{"compound": "sixfold-coordinated site on ScF3(100)", "system": "ligand transfer F* + AlCl(CH3)2 → CH3* + AlFCl(CH3), which hands CH3 to a top Sc atom (originally bonded to 6 F), A = 1.62 nm² per surface cell", "method": "r2SCAN+rVV10", "remark": "not checked against measurements", "energy of the most strongly bound state found (relative to the separated reactants) [eV]": -2.69, "reaction energy (from the most strongly bound state found to the separated products) [eV]": 3.38}